| Formula | Symmetry | Case | experimental value | Functional | Result |
|---|---|---|---|---|---|
| Ca2Pt3Sn5 | Pnma, orthorhombic | (1 0 3) slab | - | r2SCAN | surface formation energy 0.8 J/m2 |
| Mg2MnNb2O8 | C2/c, monoclinic | - | - | r2SCAN | G-modulus 64 GPa; elastic modulus (E) 167 GPa |
| Hf3Se2 | I4/mmm, tetragonal | - | - | rev-vdW-DF2 | volume 21 Å³ per atom |
| ZnBeTe2 | P-4m2, tetragonal | antimony-on-beryllium substitution | - | the study of a defect in HSE06 (with r²SCAN+rVV10's lattice and size correction) | EC − ED (HSE06) 1.19 eV; HSE06 acceptor ionisation energy of the defect, measured from the top of the valence band 1.63 eV; deepest defect level from the nearest band edge (HSE06) 1.19 eV |
| trinickel boride | Pnma, orthorhombic | NM calculation | Ni3B (orthorhombic, Pnma): formation enthalpy -88.9 kJ/mol, or -0.23 eV/atom (298 K) | r2SCAN | E_form -0.2 eV atom⁻¹ |
| NiPt5 | Cmmm, orthorhombic | - | - | r2SCAN | calculated VBM–CBM gap 0.0 eV |
| La4AuTe3 | Pm-3m, cubic | - | - | r²SCAN+rVV10 | mass density 7.16 g/cm³; energy above the convex hull of competing phases 59 meV per atom; E_coh 5.07 eV atom⁻¹; DOS at EF 1.18 per eV per atom |
| V6GeSi | Pm-3, cubic | - | - | r2SCAN | mass density 6.48 g/cm³; energy above the convex hull of competing phases -1 meV per atom; E_coh 5.02 eV atom⁻¹; DOS at EF 1.13 per eV per atom |
| La4Se7S | P1, triclinic | - | - | r²SCAN+D4 | volume 26 Å³ per atom |
| Fe4Ni5 | I4/mmm, tetragonal | - | - | r2SCAN | G-modulus 84 GPa; elastic modulus (E) 220 GPa |
| Sr2PdSn6 | Cmce, orthorhombic | (2 2 3) slab | - | PBEsol | surface formation energy 0.7 J/m2 |
| Na24Er7SbBr48 | P-1, triclinic | - | - | r²SCAN+rVV10 | volume 28 Å³ per atom |
| Sr8Sb5I | I-4, tetragonal | - | - | G0W0 with spin-orbit coupling | calculated VBM–CBM gap 2.0 eV |
| NaGe2N3 | Cmc21 | (110) surface | - | r²SCAN+rVV10 | depth of the conduction band minimum below the vacuum level in semilocal DFT 1.78 eV; ionization potential (semilocal DFT) 5.08 eV |
| CdZnS2 | P-4m2 | - | - | G0W0 with spin-orbit coupling | calculated VBM–CBM gap 2.9 eV |
| Au8Sn3 | P-1, triclinic | (0 1 0) slab, slab: large | - | r2SCAN | DFT-r2SCAN OOH adsorption energy 3.424 eV |
| MgHf3N4 | I4/mmm, tetragonal | - | - | r²SCAN+rVV10 | mass density 11.41 g/cm³; energy above the convex hull of competing phases 15 meV per atom; E_coh 7.02 eV atom⁻¹; DOS at EF 0.19 per eV per atom |
| IrS4 | P21/c, monoclinic | - | - | r²SCAN+rVV10 | mass density 5.72 g/cm³; energy above the convex hull of competing phases 57 meV per atom; E_coh 4.26 eV atom⁻¹; DOS at EF 0.45 per eV per atom |
| TaMo5 | C2/m, monoclinic | - | - | r2SCAN | E_form -0.1 eV atom⁻¹ |
| ZrFe3 | R-3m, rhombohedral | - | - | r2SCAN | mass density 7.53 g/cm³; energy above the convex hull of competing phases 21 meV per atom; E_coh 5.06 eV atom⁻¹; DOS at EF 0.41 per eV per atom |
| Ti3NbIn2N2 | P3m1, trigonal | (0001) slab | - | LDA | surface formation energy 2.0 J/m2 |
| La2I2Br | R-3m, rhombohedral | - | - | r²SCAN+rVV10 | exfoliation energy (E_exf) 13.57 meV Å⁻² |
| Hf4TaN4 | I4/m, tetragonal | - | - | r2SCAN | equilibrium crystal shape (ECS) elongation 1; flatness of the crystal's equilibrium form 1.038; Wulff area fraction of the main facet family 62 %; weighted surface energy γ̄ (Wulff shape) 1.86 J/m2; 5 nm particle formation energy -1.421 eV atom⁻¹; Wulff crystal sphericity 0.83 |
| ZrPt8 | I4/mmm, tetragonal | - | - | r2SCAN | E_form -0.5 eV atom⁻¹ |
| ScCd8Al7Sb8Te8 | P1, triclinic | - | - | HSEsol | volume 31 Å³ per atom |
| Ag2CdSiSe2S2 | Pc, monoclinic | - | - | HSE06 | E_form -0.5 eV atom⁻¹ |
| Sr4Al2O6(O2) | P21/c, monoclinic | (0 0 1) slab | - | r2SCAN | ionization energy 3.9 eV |
| rock salt indium arsenide | Fm-3m, cubic | - | bulk modulus 40.6 GPa (6-coordinate, high-pressure phase) | r²SCAN+rVV10 | bulk modulus K 76 GPa |
| Li2NiO3 | C2/m, monoclinic | - | - | r²SCAN+U+rVV10 | magnetization M 0.0 μB/atom |
| AgZnGaTe3 | Cm, monoclinic | (0 1 0) slab | - | the study of adsorption in HSE06 (starting from r²SCAN+rVV10's structures) | DFT-HSE06 adsorption energy of atomic oxygen 1.77 eV; DFT-HSE06 adsorption energy of atomic sulfur 0.53 eV; difference in adsorption energies (O minus S) at the HSE06 level 1.24 eV |
| Hf2SiSe2 | R-3m | - | - | r²SCAN+rVV10 | E_form -1.1 eV atom⁻¹ |
| TaRhP | Pnma, orthorhombic | - | - | r2SCAN | magnetization M 0.0 μB/atom |